DFT results

Task: estimate the DFT-r2SCAN result for CaYRh4 (F-43m).
Answer: C_abs/V of a small sphere in water (400–700 nm) 16 μm²/μm³ and C_abs/V of a small sphere in water (700–1350 nm) 2.6 μm²/μm³

Q: What does DFT-r2SCAN give for AgZnAl4 (No. 12)?
A: The C_abs/V of a small sphere in water (400–700 nm) is 5.6 μm²/μm³ and the C_abs/V of a small sphere in water (700–1350 nm) is 1.7 μm²/μm³.

Task: estimate the DFT-r2SCAN result for Y2Ag2Zn15 (No. 166).
Answer: C_abs/V of a small sphere in water (400–700 nm) 12 μm²/μm³ and C_abs/V of a small sphere in water (700–1350 nm) 4.5 μm²/μm³

Q: What does DFT-r2SCAN give for Mg2NiIr3Ge4 (No. 115)?
A: The C_abs/V of a small sphere in water (400–700 nm) is 20 μm²/μm³ and the C_abs/V of a small sphere in water (700–1350 nm) is 5.2 μm²/μm³.

Task: estimate the DFT-r2SCAN result for Pd3Sb2S2 (No. 199).
Answer: C_abs/V of a small sphere in water (400–700 nm) 18 μm²/μm³ and C_abs/V of a small sphere in water (700–1350 nm) 5.2 μm²/μm³

Task: estimate the DFT-r2SCAN result for SrMg2Ag2 (I4/mmm).
Answer: C_abs/V of a small sphere in water (400–700 nm) 27 μm²/μm³ and C_abs/V of a small sphere in water (700–1350 nm) 2.6 μm²/μm³

Task: estimate the DFT-r2SCAN result for Sc4Pd3Pt2 (C2/m).
Answer: C_abs/V of a small sphere in water (400–700 nm) 20 μm²/μm³ and C_abs/V of a small sphere in water (700–1350 nm) 6.4 μm²/μm³

Task: estimate the DFT-r2SCAN result for Pd8AlP2 (C2/m).
Answer: C_abs/V of a small sphere in water (400–700 nm) 20 μm²/μm³ and C_abs/V of a small sphere in water (700–1350 nm) 5.1 μm²/μm³

Task: estimate the DFT-r2SCAN result for Ba2Ir2GaSn3 (No. 8).
Answer: C_abs/V of a small sphere in water (400–700 nm) 20 μm²/μm³ and C_abs/V of a small sphere in water (700–1350 nm) 7.6 μm²/μm³

Q: What does r²SCAN+rVV10 give for K5Pb2S5 (No. 12)?
A: The C_abs/V of a small sphere in water (400–700 nm) is 6.9 μm²/μm³ and the C_abs/V of a small sphere in water (700–1350 nm) is 5.1 μm²/μm³.

Task: estimate the DFT-r2SCAN result for YGe2 (No. 65).
Answer: C_abs/V of a small sphere in water (400–700 nm) 15 μm²/μm³ and C_abs/V of a small sphere in water (700–1350 nm) 4.3 μm²/μm³

Q: What does DFT-r2SCAN give for Ba3Ca12Mg (No. 123)?
A: The C_abs/V of a small sphere in water (400–700 nm) is 64 μm²/μm³ and the C_abs/V of a small sphere in water (700–1350 nm) is 7.4 μm²/μm³.